{"formula": "glassy Al34.4Hf4.7O60.9", "xc": "r2SCAN+rVV10", "remark": "a learned potential made the glass", "clamped-ion relative permittivity": 3.02, "static dielectric constant κ": 9.91}
{"formula": "glassy B14.7Si14.3Ti6.8O64.2", "xc": "r2SCAN+rVV10", "remark": "a learned potential made the glass", "clamped-ion relative permittivity": 2.57, "static dielectric constant κ": 5.14}
{"formula": "glassy Nb19.4Ti6.2Ta3.8O70.5", "xc": "r2SCAN+rVV10", "remark": "a learned potential made the glass", "clamped-ion relative permittivity": 4.52, "static dielectric constant κ": 25.3}
{"formula": "amorphous Al85W15 oxide", "xc": "r2SCAN+rVV10", "remark": "a learned potential made the glass", "clamped-ion relative permittivity": 3.06, "static dielectric constant κ": 9.04}